At the RPBE//rev-vdW-DF2 level, Ru(C2H5)Cp(CO)2 adsorbed on Ru(0001) precovered with 10.1 O per nm² (simulation cell of 1.59 nm² in the surface plane) (remark: a rough estimate, and no saddle; the path's top lies elsewhere) shows an energy barrier for the molecule to penetrate the adlayer, relative to the gas phase of 3.42 eV.

According to RPBE//r²SCAN+rVV10, the reaction Zn* + 2 F* + PMe3(g) → Zn vacancy + ZnF2(PMe3)(g) at a top Zn atom (originally bonded to 4 F and 1 O) on fluorine-passivated wurtzite ZnO(10-10) with 11.9 fluorine atoms per nm² (lateral cell area of 1.34 nm²) (remark: not checked against measurements; the surface is metastable, as it has a lower form) has an overall reaction energy per removed atom of 0.69 eV.

At the PBEsol on HSE06 geometries level, a pair made of a C-for-O substitution and a C-for-O substitution in monoclinic HfO2 in #14 (charge state -1, total spin 1/2, O sites with CN = 4 (avg. O–Hf 2.20 Å) and CN = 3 (avg. 2.08 Å), point group ≈ C1) shows a net unpaired spin on all carbon atoms combined of 0.56 electrons, a net unpaired spin on all hafnium atoms combined of 0.26 electrons and a net unpaired spin on all oxygen atoms combined of 0.18 electrons.

At the r2SCAN level, an In atom (bonded to 6 O; 3.93 Å from the defect) at an O vacancy holding one H (charge +1; as H on metal; the missing O was bonded to 1 Ga and 2 Zn; nearest metals Ga at 1.5 Å, Zn at 2.0 Å, Zn at 2.6 Å, Ga at 2.9 Å and Ga at 2.9 Å) in amorphous InGaZnO4 (cooled at 3 K/ps) (remark: not checked against measurements; a learned potential made the glass; includes a lasting rearrangement of the glass; without the cell's charged background, about 0.2 eV higher per unit of positive charge; with the core hole its sign may differ) shows an initial-state In 1s core-level shift (CLS) from the mean In binding energy in the defect-free film of -0.28 eV and an initial-state In 1s core-level shift (CLS) from the same atom's binding energy in the pristine structure of -0.02 eV.